Calculated properties

Within ωB97M-V/C-PCM//B3LYP-D4, the aqueous cleavage of the Si-O bond of Si(OSiH3)F2-OSiH3 (a cluster model of SiO2) by water (6 further explicit waters, in pure water, an alternative to the lowest path found, associative path) (remark: this method missed its lab check) is found to have an activation free energy at 25 °C (largest rise from the reactants or any earlier minimum) of 46.3 kJ mol⁻¹.
Within harmonic transition-state theory on r²SCAN+rVV10//rev-vdW-DF2, the dissociation of adsorbed SiHBr3 into adsorbed SiBr3 and H on Mo/Si-terminated tetragonal MoSi2(110) (remark: the same calculation in rev-vdW-DF2 missed its lab check on barriers; it probably has a faster way to split; the saddle is mainly another motion than the bond's breaking) is found to have a log₁₀ of the forward rate constant k_f (s⁻¹) at 200 °C of 10.2, a log₁₀ of the forward rate constant k_f (s⁻¹) at 300 °C of 10.5, a log₁₀ of the forward rate constant k_f (s⁻¹) at 400 °C of 10.8, a log10 of the reverse reaction rate per site in s⁻¹ at unit coverages and 300 °C of 9.7 and a log10 of the fraction of gas-phase collisions with the surface that lead to reaction at 300 °C of 0.0.
Within LAK on r²SCAN geometries, an O atom (bonded to 2 Ga and 1 Zn; 3.74 Å from the defect) at interstitial H (charge +1; as a hydroxyl; nearest metals Ga at 2.5 Å, Zn at 2.6 Å, In at 3.0 Å, Zn at 3.0 Å and Zn at 3.1 Å) in amorphous 1:3:6 indium-gallium-zinc oxide (remark: such values missed their lab check; a learned potential made the glass) is found to have a ¹⁷O QCC (C_Q) of 4.91 MHz.
Within transition-state theory on ωB97M-V//r²SCAN+rVV10, the reaction N-Si(SiCl3)Cl2* + N2H4 → N-Si(SiCl3)Cl(NHNH2)* + HCl (co-reactant's ligand exchange; following N-H* + Si2Cl6 → N-Si(SiCl3)Cl2* + HCl; the grafted Si is bonded to one NH of the surface; SiCl3 = trichlorosilyl) on β-Si3N4(0001) with 6.0 NH2 and 6.0 NH per nm² (1.50 nm² cell) (remark: r2SCAN+rVV10 missed its lab check on barriers; a higher saddle may lie on the way; the products lie above the transition state) is found to have a log10 of the gas-surface reaction rate in s⁻¹ per free site at a reactant gas pressure of 1 Torr and 100 °C of -1.0, a log10 of the gas-surface reaction rate in s⁻¹ per free site at a reactant gas pressure of 1 Torr and 200 °C of -0.4, a log10 of the gas-surface reaction rate in s⁻¹ per free site at a reactant gas pressure of 1 Torr and 300 °C of 0.0, a log10 of the gas-surface reaction rate in s⁻¹ per free site at a reactant gas pressure of 1 Torr and 400 °C of 0.3, a log k (base 10, s⁻¹) referenced to the adsorbed state, T = 100 °C of 2.5 and a log k (base 10, s⁻¹) referenced to the adsorbed state, T = 200 °C of 5.0.
The complex formed by a substitutional titanium impurity at the aluminum site and a substitutional zirconium impurity at the aluminum site in wurtzite aluminium nitride (charge +1, spin 1/2, about Cs symmetry, nucleus: Al with 4 N at 1.88 to 1.93 Å, 3.0 Å from the atom with the most spin) was studied in HSE06 hybrid DFT (remark: the isotropic part lacks core polarization), where its smallest-magnitude principal value of the ²⁷Al hyperfine tensor equals 21.3 MHz, its ²⁷Al principal hyperfine constant A_ii (middle in magnitude) equals 22.1 MHz and its largest-magnitude principal value of the ²⁷Al hyperfine tensor equals 24.9 MHz.
the fourth transition state in the aqueous cleavage of the Si-O bond of Si(OSiH3)F2-OSiH3 (a cluster model of SiO2) by OH⁻ (6 further explicit waters, etchant at 1 mol/L, associative path; at this point: H transfer) was studied in ωB97M-V/SMD//B3LYP-D4, where its WBI(Si–O_leaving) equals 0.53, its IAO charge on the central Si atom equals 1.87 e and its IAO atomic charge on the departing O atom equals -1.01 e.
Within PBEsol on HSE06 geometries, the complex formed by a substitutional scandium impurity at the hafnium site and a substitutional yttrium impurity at the zirconium site in hafnium zirconate in No. 7 (polar orthorhombic phase, Hf and Zr in alternate (001) planes, charge -1, spin 1/2, about C1 symmetry, nucleus: Zr with 7 O at 1.99 to 2.27 Å, 3.13 Å from the atom with the most spin) (remark: this charge is never the stable one) is found to have a quadrupolar coupling constant of ⁹¹Zr of 29.4 MHz and a Voronoi atomic spin population ρ of -0.004 electrons.
Within ωB97M-V/C-PCM//B3LYP-D4, the aqueous cleavage of the Si-O bond of Si(CH3)2-O in the ring Si(CH3)2O(SiH2O)3 (a cluster model of a low-k organosilicate) by acid hydrolysis with H3O⁺ (3 further explicit waters, etchant at 1 mol/L, associative path) (remark: this method missed its lab check; the change with temperature is unreliable; probably too high, as the hydronium must stay beside the bond) is found to have a base-10 logarithm of the per-bond Eyring rate in s⁻¹ at 80 °C and an etchant concentration of 1 mol L⁻¹ of -3.8 and a base-10 logarithm of the per-bond Eyring rate in s⁻¹ at 160 °C and an etchant concentration of 1 mol L⁻¹ of -2.5.
An O atom (of a hydroxyl; neighbours Zn at 1.90 Å (which has 4 O), In at 2.14 Å (5 O); H at 0.972 Å; 0.97 Å from the defect) at interstitial H (charge +1; as a hydroxyl; nearest metals Zn at 2.5 Å, In at 2.7 Å, Zn at 3.0 Å, Zn at 3.1 Å and Ga at 3.4 Å) in low-density amorphous InGaZnO4 (5.24 g/cm³) (1 eV broadening, energy scale calibrated to ZnO's measured peak) was studied in r²SCAN with half a core hole (remark: such values missed their lab check; a learned potential made the glass; includes a lasting rearrangement of the glass), where its leading-edge position of the O K-edge XAS at σ_abs = 0.25 Mb equals 533.45 eV, its center of gravity of the O K-edge absorption from 528 to 548 eV equals 539.97 eV, its O K-edge NEXAFS peak position (1st of 2) equals 538.5 eV and its O K-edge absorption peak energy (2nd of 2 peaks) equals 544.8 eV.
Within ωB97M-V/SMD//B3LYP-D4, H3O⁺-mediated hydrolytic rupture of the Ti–N bond of the oxidized titanium nitride surface model TiF3-NH2 in aqueous acid (3 further explicit waters, etchant at 1 mol/L, hydrolysis) (remark: this method missed its lab check; the change with temperature is unreliable; the metal has fewer neighbors than in many solids, so may react far more easily than its film; the metal may hold too few waters; ωB97M-V's barriers on metals are below measured ones) is found to have an activation free energy at 80 °C (largest rise from the reactants or any earlier minimum) of 60.1 kJ mol⁻¹, a base-10 logarithm of the per-bond Eyring rate in s⁻¹ at 80 °C and an etchant concentration of 1 mol L⁻¹ of 4.0, an activation free energy at 160 °C (largest rise from the reactants or any earlier minimum) of 59.4 kJ mol⁻¹ and a base-10 logarithm of the per-bond Eyring rate in s⁻¹ at 160 °C and an etchant concentration of 1 mol L⁻¹ of 5.8.
an isolated slab of 6 cation layers cleaved from bulk Fm-3m fluorite CeO2 parallel to (111) (1×2 cell, bare, doped with 1 Hf for Ce per 102 Å² cell, dopants in the second cation layer) was studied in r²SCAN+rVV10 (remark: not checked against measurements), where its mean Hf ECoN equals 7.9, its mean Hf–ligand bond length equals 2.234 Å, its average Bader charge on the hafnium atoms equals 2.70 e and its average change in host bond vectors far from the dopant sites equals 0.00 Å.
Within r²SCAN+rVV10, a Si atom (bonded to 3 H and Si, and to 2 O of the surface) of intact adsorbed Si2H6 on hydroxylated m-ZrO2(-111) at a bridging OH coverage of 4.5 nm⁻² (coverage 0.75 per nm²) (remark: a bond of the surface opens) is found to have a length of the shortest silicon–hydrogen bond of 1.51 Å, a largest bond length d(Si–H) of 1.67 Å, a r(Si-Si) of 2.38 Å, a d_min(Si_ads–O_surf) of 1.85 Å, a largest Si(adsorbate)–O(surface) bond distance of 1.88 Å and a Δz above the uppermost heavy atom of the adsorbate-free surface of 0.9 Å.